formula	symmetry	method	effective mass of conduction electrons within the a–b plane [mₑ]	effective mass of electrons along the crystallographic c axis [mₑ]
Y6TeO12	R-3	r²SCAN	0.84	1.2